Calculated properties

r2SCAN+rVV10 predicts that Pb₂PoTe (space group P4/mmm) has a lowest optic-mode frequency ω_opt,min of 7 cm⁻¹ and a max. Gamma-point phonon frequency (incl. LO/TO splitting) of 106 cm⁻¹.